First-principles data

Task: estimate the r²SCAN result for volume diffusion of Ta in BCC Mo (remark: this method missed its lab check).
Answer: activation energy for diffusion (including any defect formation energy) 4.49 eV

Q: What does RPBE give for grain-boundary diffusion of Si along the (11-23)[1-100] symmetric tilt boundary of hcp Ru (remark: the same calculation in r2SCAN missed its lab check)?
A: The total activation energy for diffusion along [1-100] is 1.50 eV, the total activation energy for diffusion along [11-2-2] is 2.53 eV, the minimum activation energy over directions, referenced to bulk diffusion is -2.52 eV and the Q_gb,min − Q_bulk + E_seg is -3.49 eV.

Q: What does PBEsol give for diffusion of W along the Mo(110)–β-Si3N4(0001) coincidence boundary (matched at 15:2 surface cells, rotated by 19.5°, Si3N4 strained by 3.6% and 1.5%) (remark: the same calculation in r2SCAN missed its lab check; an idealized interface)?
A: The total activation energy for diffusion along [-111] is 4.14 eV, the total activation energy for diffusion along [1-12] is 4.14 eV, the minimum activation energy over directions, referenced to bulk diffusion is -0.33 eV and the Q_gb,min − Q_bulk + E_seg is -0.36 eV.

Task: estimate the PBEsol result for Cl migration along the Ti-terminated Rh(111)/TiN(111) coincidence interface (matched at 16:13 surface cells, rotated by 13.9°, TiN strained by -0.4% and -0.4%) (remark: the same calculation in r2SCAN missed its lab check; an idealized interface).
Answer: total activation energy for diffusion along [-101] 3.00 eV, total activation energy for diffusion along [1-21] 3.00 eV, minimum activation energy over directions, referenced to bulk diffusion -0.18 eV and Q_gb,min − Q_bulk + E_seg -1.09 eV

Task: estimate the PBEsol result for Al diffusion along the Σ13 (431)[-111] symmetric tilt grain boundary in fcc Cu (remark: the same calculation in r2SCAN missed its lab check).
Answer: total activation energy for diffusion along [-111] 1.53 eV and total activation energy for diffusion along [2-57] 1.59 eV

Q: What does RPBE give for bulk diffusion of S in Rh (remark: the same calculation in r2SCAN missed its lab check)?
A: The activation energy for diffusion (including any defect formation energy) is 2.08 eV.

Task: estimate the PBEsol result for N diffusion along the coincident-site Cu(111)/TaN(0001) heterointerface (Ta-terminated, WC-type TaN) (matched at 4:3 surface cells, rotated by 30°, TaN strained by -0.6% and -0.6%) (remark: the same calculation in r2SCAN missed its lab check; an idealized interface).
Answer: total activation energy for diffusion along [-101] 0.78 eV, total activation energy for diffusion along [1-21] 0.78 eV, minimum activation energy over directions, referenced to bulk diffusion -0.30 eV and Q_gb,min − Q_bulk + E_seg -3.00 eV

Q: What does r²SCAN give for O transport along the coincidence interface of Ir(111) with α-Al2O3(0001), Al-terminated (matched at 3:1 surface cells, rotated by 30°, Al2O3 strained by -1.1% and -1.1%) (remark: this method missed its lab check; an idealized interface; the cell's two interfaces act on each other across the thin layer)?
A: The total activation energy for diffusion along [-101] is 1.06 eV, the total activation energy for diffusion along [1-21] is 1.06 eV, the minimum activation energy over directions, referenced to bulk diffusion is -1.81 eV and the Q_gb,min − Q_bulk + E_seg is -3.56 eV.

Task: estimate the RPBE result for Ti diffusion along the coincidence interface of Mo(110) with Si-terminated 3C-SiC(111) (matched at 6:5 surface cells, rotated by 19.5°, SiC strained by 2.3% and 0.2%) (remark: the same calculation in r2SCAN missed its lab check; an idealized interface; may depend on the cell's width).
Answer: total activation energy for diffusion along [-111] 2.85 eV, total activation energy for diffusion along [1-12] 2.85 eV, minimum activation energy over directions, referenced to bulk diffusion -1.25 eV and Q_gb,min − Q_bulk + E_seg -1.40 eV

Task: estimate the r²SCAN result for Zr diffusion along the coincidence interface of Mo(001) with TiN(001) (matched at 8:9 surface cells, rotated by 45°, TiN strained by -0.7% and -0.7%) (remark: this method missed its lab check; an idealized interface).
Answer: total activation energy for diffusion along [010] 3.34 eV, total activation energy for diffusion along [-100] 3.34 eV, minimum activation energy over directions, referenced to bulk diffusion -1.00 eV and Q_gb,min − Q_bulk + E_seg -2.53 eV

Q: What does PBEsol give for Au diffusion along the Σ11 symmetric tilt grain boundary of fcc Ir with boundary plane (113) and tilt axis [1-10] (remark: the same calculation in r2SCAN missed its lab check)?
A: The total activation energy for diffusion along [1-10] is 2.97 eV, the total activation energy for diffusion along [33-2] is 4.01 eV, the minimum activation energy over directions, referenced to bulk diffusion is -1.37 eV and the Q_gb,min − Q_bulk + E_seg is -1.80 eV.

Q: What does r²SCAN give for B transport along the coincidence interface of Rh(111) with α-Al2O3(0001), Al-terminated (matched at 3:1 surface cells, rotated by 30°, Al2O3 strained by -2.2% and -2.2%) (remark: this method missed its lab check; an idealized interface; the cell's two interfaces act on each other across the thin layer)?
A: The total activation energy for diffusion along [-101] is 1.27 eV and the total activation energy for diffusion along [1-21] is 1.27 eV.

Task: estimate the r²SCAN result for Cl diffusion along the Σ11 symmetric tilt grain boundary of fcc Ag with boundary plane (113) and tilt axis [1-10] (remark: this method missed its lab check).
Answer: total activation energy for diffusion along [1-10] 0.91 eV, total activation energy for diffusion along [33-2] 1.19 eV, minimum activation energy over directions, referenced to bulk diffusion -0.24 eV and Q_gb,min − Q_bulk + E_seg -0.44 eV

Task: estimate the RPBE result for Cu diffusion along the coincidence interface of Ru(0001) with O-terminated α-quartz SiO2(0001) (matched at 13:4 surface cells, rotated by 13.9°, SiO2 strained by -0.9% and -0.9%) (remark: the same calculation in r2SCAN missed its lab check; an idealized interface).
Answer: total activation energy for diffusion along [2-1-10] 1.30 eV, total activation energy for diffusion along [01-10] 1.30 eV, minimum activation energy over directions, referenced to bulk diffusion -3.13 eV and Q_gb,min − Q_bulk + E_seg -4.03 eV

Q: What does r²SCAN give for Cu diffusion in the fcc Au matrix, away from grain boundaries (remark: this method missed its lab check)?
A: The activation energy for diffusion (including any defect formation energy) is 0.94 eV.

Q: What does PBEsol give for O diffusion along the coincidence interface of Cu(111) with O-terminated α-quartz SiO2(0001) (matched at 4:1 surface cells, rotated by 0°, SiO2 strained by 2.8% and 2.8%) (remark: the same calculation in r2SCAN missed its lab check; an idealized interface)?
A: The total activation energy for diffusion along [-101] is 1.13 eV.

Q: What does PBEsol give for Th diffusion along the coincidence interface of Ir(111) with TiN(001) (matched at 16:11 surface cells, rotated by 4.3°, TiN strained by 3.6% and 0.3%) (remark: the same calculation in r2SCAN missed its lab check; an idealized interface)?
A: The total activation energy for diffusion along [-101] is 3.32 eV, the total activation energy for diffusion along [1-21] is 3.32 eV, the minimum activation energy over directions, referenced to bulk diffusion is -0.06 eV and the Q_gb,min − Q_bulk + E_seg is -2.05 eV.

Task: estimate the r²SCAN result for H diffusion along the coincidence interface of Ru(0001) with N-terminated wurtzite AlN(000-1) (matched at 4:3 surface cells, rotated by 30°, AlN strained by 0.5% and 0.5%) (remark: this method missed its lab check; an idealized interface).
Answer: total activation energy for diffusion along [2-1-10] 0.54 eV, total activation energy for diffusion along [01-10] 0.54 eV, minimum activation energy over directions, referenced to bulk diffusion 0.02 eV and Q_gb,min − Q_bulk + E_seg -0.05 eV

Q: What does PBEsol give for H diffusion along the coherent interface of Ir(111) with Ru(0001) (matched at 1:1 surface cells, rotated by 0°, Ru strained by 0.5% and 0.5%) (remark: the same calculation in r2SCAN missed its lab check; an idealized interface; the defect probably lies lower away from the interface)?
A: The total activation energy for diffusion along [-101] is 0.47 eV, the total activation energy for diffusion along [1-21] is 0.47 eV, the minimum activation energy over directions, referenced to bulk diffusion is 0.04 eV and the Q_gb,min − Q_bulk + E_seg is -0.31 eV.

Q: What does r²SCAN give for Zr diffusion in the fcc Al matrix, away from grain boundaries (remark: this method missed its lab check)?
A: The activation energy for diffusion (including any defect formation energy) is 1.91 eV.

Q: What does RPBE give for Zn diffusion along the Cu(111)/Ru(0001) coincidence interface (matched at 13:12 surface cells, rotated by 16.1°, Ru strained by -2.7% and -2.7%) (remark: the same calculation in r2SCAN missed its lab check; an idealized interface)?
A: The total activation energy for diffusion along [-101] is 1.40 eV, the total activation energy for diffusion along [1-21] is 1.40 eV, the minimum activation energy over directions, referenced to bulk diffusion is -0.24 eV and the Q_gb,min − Q_bulk + E_seg is -0.38 eV.

Task: estimate the r²SCAN result for Mn diffusion along the Cu(111)/Mo(110) coincidence interface (matched at 10:8 surface cells, rotated by 5.3°, Mo strained by 0.3% and -1.7%) (remark: this method missed its lab check; an idealized interface).
Answer: total activation energy for diffusion along [-101] 1.78 eV, total activation energy for diffusion along [1-21] 1.70 eV, minimum activation energy over directions, referenced to bulk diffusion -0.18 eV and Q_gb,min − Q_bulk + E_seg -0.33 eV

Q: What does PBEsol give for interface diffusion of H along the Cu(111)‖3C-SiC(111) coincidence interface (Si-terminated 3C-SiC) (matched at 13:9 surface cells, rotated by 13.9°, SiC strained by -1.4% and -1.4%) (remark: the same calculation in r2SCAN missed its lab check; an idealized interface)?
A: The total activation energy for diffusion along [-101] is 0.40 eV, the total activation energy for diffusion along [1-21] is 0.40 eV, the minimum activation energy over directions, referenced to bulk diffusion is 0.00 eV and the Q_gb,min − Q_bulk + E_seg is -0.13 eV.

Q: What does PBEsol give for Ga diffusion along the coincident-site Ru(0001)/TiN(111) heterointerface (Ti-terminated TiN) (matched at 16:13 surface cells, rotated by 13.9°, TiN strained by 0.3% and 0.3%) (remark: the same calculation in r2SCAN missed its lab check; an idealized interface)?
A: The total activation energy for diffusion along [2-1-10] is 3.83 eV, the total activation energy for diffusion along [01-10] is 3.83 eV, the minimum activation energy over directions, referenced to bulk diffusion is -1.11 eV and the Q_gb,min − Q_bulk + E_seg is -1.68 eV.